DFT results

PET-OMat-S (machine-learned potential) predicts that CrFe5Ir2N2 (I4/mmm) (remark: doubtful: the cell and its end members may not have kept one structure) has an energy of mixing from Cr3IrN and Fe3IrN in the Pm-3m structure of 1.731 meV/atom.